First-principles data

compound, system, method, remark, ΔBE(In 3d) relative to the In mean in the defect-free film [eV]
amorphous InGaZnO4, "In atom (with a share of the trapped electrons; neighbours O at 2.08, 2.11, 2.12 and 2.63 Å; nearest metal In at 2.68 Å; 3.21 Å from the defect) at interstitial H (charge -1; as a hydroxyl; nearest metals Ga at 2.5 Å, Zn at 2.7 Å, In at 3.0 Å, In at 3.2 Å and Zn at 3.6 Å)", r²SCAN ΔSCF, "not checked against measurements; a learned potential made the glass; metals trap two of the electrons, and in HSE06 such forms are almost never as stable as charge +1; includes a lasting rearrangement of the glass; without the cell's charged background, about 0.2 eV higher per unit of positive charge", -0.38
amorphous 4:2:3 indium-gallium-zinc oxide, "In atom (with a share of the trapped electrons; neighbours O at 2.06, 2.11, 2.22 and 2.36 Å; nearest metal In at 2.72 Å; 3.79 Å from the defect) at interstitial H (charge -1; as a hydroxyl; nearest metals Zn at 2.4 Å, Ga at 2.5 Å, Zn at 3.0 Å, In at 3.2 Å and Ga at 3.3 Å)", LAK ΔSCF on r²SCAN geometries, "not checked against measurements; a learned potential made the glass; it may ionize in a larger cell; metals trap two of the electrons, and in HSE06 such forms are almost never as stable as charge +1; includes a lasting rearrangement of the glass; without the cell's charged background, about 0.2 eV higher per unit of positive charge", -0.55
amorphous In-Ga-Zn oxide (In:Ga:Zn = 2:1:1), "In atom (with a share of the trapped electrons; neighbours O at 2.15, 2.18, 2.19, 2.22 and 2.33 Å; nearest metal Ga at 3.06 Å; 2.11 Å from the defect) at an O vacancy (charge 0; the missing O was bonded to 2 In and 2 Zn; nearest metals Zn at 1.6 Å, Zn at 1.9 Å, In at 2.1 Å, In at 2.5 Å and Ga at 3.4 Å)", HSE06 ΔSCF on r²SCAN geometries, not checked against measurements; a learned potential made the glass, -0.28
amorphous In2O3, "In atom (neighbours O at 2.08, 2.19, 2.21, 2.23 and 2.48 Å; H at 1.82 Å; nearest metal In at 3.29 Å; 1.82 Å from the defect) at interstitial H (charge -1; as H on metal; nearest metals In at 1.8 Å, In at 2.0 Å, In at 3.1 Å, In at 3.4 Å and In at 3.4 Å)", r²SCAN ΔSCF, "not checked against measurements; a learned potential made the glass; usually not the lowest form at this charge; includes a lasting rearrangement of the glass; without the cell's charged background, about 0.2 eV higher per unit of positive charge", -0.13